PBEsol gives YGaPb (F-43m, no. 216) a lowest optical phonon frequency at Γ (imaginary shown as negative) of 102.1 cm-1. PBEsol predicts that beta-cristobalite silica (I-42d, no. 122) (+2% uniaxial strain along [001]) has a lowest optical phonon frequency at Γ (imaginary shown as negative) of 127.6 cm-1.